With GGA-PBEsol, we obtain for Mn2IrPt(001) surface in #12 (4.3 Å thin film) (remark: not the ground state) a surface energy per unit area of 2.19 J/m^2.